Simulation summary

InGa3Al2N6 (space group P3m1, #156) by DFT-PBE → a-axis lattice constant 3.242 Å, lattice constant c 15.90 Å, mass per unit volume 5.301 g/cm3, mean nearest-neighbour (NN) spacing 1.953 Å